Simulation summary

CuMgInTe3 in Cm, monoclinic by DFT (r2SCAN) => calculated density 5.15 g cm⁻³, energy relative to competing phases 25 meV/atom, E_coh 3.04 eV atom⁻¹
MgTiRh in P4/nmm, tetragonal by DFT (r2SCAN) => calculated density 5.97 g cm⁻³, energy relative to competing phases -2 meV/atom, E_coh 4.55 eV atom⁻¹, electronic DOS g(EF) 0.50 per eV per atom
GdNi3 in R-3m, rhombohedral by DFT (r2SCAN) => calculated density 9.70 g cm⁻³, energy relative to competing phases -4 meV/atom, E_coh 4.82 eV atom⁻¹, electronic DOS g(EF) 0.73 per eV per atom
Ba2Zn(PO4)2 in C2/m, monoclinic by DFT (r2SCAN) => calculated density 4.18 g cm⁻³, energy relative to competing phases 37 meV/atom, E_coh 5.49 eV atom⁻¹
delafossite AgAlO2 in R-3m by r2SCAN+rVV10 => calculated density 6.35 g cm⁻³, energy relative to competing phases -59 meV/atom, E_coh 5.38 eV atom⁻¹
TmAuGa2 in Cmcm, orthorhombic by DFT (r2SCAN) => calculated density 11.31 g cm⁻³, energy relative to competing phases -3 meV/atom, electronic DOS g(EF) 0.33 per eV per atom
Y2Si3 in P-1 by DFT-PBEsol => calculated density 4.44 g cm⁻³, energy relative to competing phases 54 meV/atom, electronic DOS g(EF) 0.45 per eV per atom
V5Si in Cmmm, orthorhombic by DFT (r2SCAN) => calculated density 6.00 g cm⁻³, energy relative to competing phases 69 meV/atom, E_coh 4.95 eV atom⁻¹, electronic DOS g(EF) 0.79 per eV per atom
β-AgVO3 in Cm by DFT (r2SCAN) => calculated density 5.51 g cm⁻³, energy relative to competing phases -11 meV/atom, E_coh 5.05 eV atom⁻¹ [measured: AgVO3 (orthorhombic): density = 5200 kg/m³]
TeSe3O in P1, triclinic by r2SCAN+rVV10 => calculated density 4.94 g cm⁻³, energy relative to competing phases 111 meV/atom, E_coh 2.92 eV atom⁻¹
NdFeRu in Imma, orthorhombic by r2SCAN+rVV10 => calculated density 9.32 g cm⁻³, energy relative to competing phases 43 meV/atom, electronic DOS g(EF) 0.71 per eV per atom
TlAgZn2S4 in I-42m by DFT (r2SCAN) => calculated density 5.29 g cm⁻³, energy relative to competing phases 27 meV/atom, E_coh 3.04 eV atom⁻¹
Zr36TaGe17N18 in P-6m2 by DFT (r2SCAN) => calculated density 7.18 g cm⁻³, energy relative to competing phases 169 meV/atom, E_coh 6.32 eV atom⁻¹, electronic DOS g(EF) 0.40 per eV per atom
Ti6Al7 in R-3m, rhombohedral by DFT (r2SCAN) => calculated density 3.79 g cm⁻³, energy relative to competing phases 42 meV/atom, E_coh 4.50 eV atom⁻¹, electronic DOS g(EF) 0.52 per eV per atom
Fe2Te4O11 in P2_1/c, monoclinic by r2SCAN+U => calculated density 5.39 g cm⁻³, energy relative to competing phases -3 meV/atom
C6N4 in P2_1/c, monoclinic by r2SCAN+rVV10 => calculated density 1.43 g cm⁻³, energy relative to competing phases 670 meV/atom, E_coh 5.89 eV atom⁻¹
Sc5Mo2 in C2/m, monoclinic by DFT (r2SCAN) => calculated density 4.75 g cm⁻³, energy relative to competing phases 195 meV/atom, E_coh 4.29 eV atom⁻¹, electronic DOS g(EF) 0.80 per eV per atom
Ba4InTaO8 in Cmmm, orthorhombic by DFT (r2SCAN) => calculated density 6.97 g cm⁻³, energy relative to competing phases -33 meV/atom, E_coh 5.89 eV atom⁻¹
stannite Cu2HgGeTe4 by r2SCAN+rVV10 => calculated density 6.70 g cm⁻³, energy relative to competing phases 1 meV/atom, E_coh 2.99 eV atom⁻¹, electronic DOS g(EF) 0.03 per eV per atom [measured: density = 6.783 g/cm³ (stannite, 300 K, X-ray)]
Y5Ru2O12 in C2/m, monoclinic by DFT (r2SCAN) => calculated density 5.60 g cm⁻³, energy relative to competing phases -27 meV/atom, E_coh 6.55 eV atom⁻¹
InAsTe3 in R3m, rhombohedral by vdW-DF-cx => calculated density 6.64 g cm⁻³, energy relative to competing phases 15 meV/atom
6H-perovskite Ba3FeRu2O9 by DFT (r2SCAN) => calculated density 6.71 g cm⁻³, energy relative to competing phases -13 meV/atom, E_coh 5.42 eV atom⁻¹, electronic DOS g(EF) 0.20 per eV per atom
TiV2C in Cmcm by DFT (r2SCAN) => calculated density 5.86 g cm⁻³, energy relative to competing phases 84 meV/atom, E_coh 5.83 eV atom⁻¹, electronic DOS g(EF) 0.69 per eV per atom
Pd5AuTe in P4/mmm, tetragonal by DFT (r2SCAN) => calculated density 11.81 g cm⁻³, energy relative to competing phases 3 meV/atom, E_coh 3.94 eV atom⁻¹, electronic DOS g(EF) 0.46 per eV per atom